Computed values

extra Y atom in porous organosilicate glass (SiCOH) with two methyl groups to three Si, charge state +1, averaged over cells by r2SCAN (remark: the glass is a bond-switching model) -> Bader charge of Y (at the start of migration) 2.28 e, net spin moment (at the start of migration) 0.0 μB, distance from Y to its nearest atom (at the start of migration) 2.04 Å, strain energy of the glass (at the start of migration) 10.27 eV
cubic Y2O3 [Ia-3], defect pair of a F-on-O substitution and a Ge-on-Y substitution, q = -2, 6-fold coordinated Y site, host Y–O bond lengths 2.25–2.33 Å by r2SCAN -> Bader charge of Y (one atom 3.6 Å from the defect's centre) 2.12 e, Bader charge of Y (one atom 3.9 Å from the defect's centre) 2.14 e, Bader charge of O (one atom 4.0 Å from the defect's centre) -1.46 e, Bader charge of O (one atom 4.1 Å from the defect's centre) -1.46 e, Bader charge of O (one atom 4.3 Å from the defect's centre) -1.43 e, Bader charge of Y (mean over 2 atoms 4.5 Å from the defect's centre) 2.21 e
an extra Y atom in amorphous Ta75Si25, relaxed from the largest voids, mean over sites by r2SCAN (remark: a learned potential made the glass) -> Bader charge of Y (at rest) 1.31 e, Bader volume of Y (at rest) 14.2 Å³, magnetic moment of Y (at rest) 0 μB, distance from Y to its nearest atom (at rest) 2.70 Å
hexagonal La2O3, defect pair of an Y-on-La substitution and a La vacancy defect, charge -3, atom: Y with 5 O at 2.19 to 2.50 Å, part of the defect by r2SCAN -> Bader charge of Y (ground state) 2.15 e
Cu [Fm-3m], cleavage along a (100) plane doped with Y at Cu sites, Y coverage 3.92 atoms nm⁻² or 1 per 4 primitive 1×1 cells, no net cell charge, cleavage through a 1.79 Å interlayer gap, Y on the relaxed free surface after separation by r2SCAN -> Bader charge of Y 1.60 e, shortest Y-Cu distance 2.656 Å, height of Y above the outermost host atom 0.79 Å
isolated Y atom on substrate-free single-layer h-BN with a 21.8° misorientation tilt boundary of pentagons and heptagons having homonuclear N-N bonds, adsorbed from below by r2SCAN+rVV10 -> Bader charge of Y 0.74 e, Hirshfeld moment of Y 0.83 μB, net spin moment 1 μB, shortest Y-N distance 2.47 Å, shortest Y-B distance 2.52 Å
an extra Y atom in amorphous NbN, relaxed from the largest voids, mean over sites by r2SCAN (remark: a learned potential made the glass) -> Bader charge of Y (at the easiest hop's saddle) 1.78 e, Bader volume of Y (at the easiest hop's saddle) 13.7 Å³, magnetic moment of Y (at the easiest hop's saddle) 0 μB, distance from Y to its nearest atom (at the easiest hop's saddle) 2.20 Å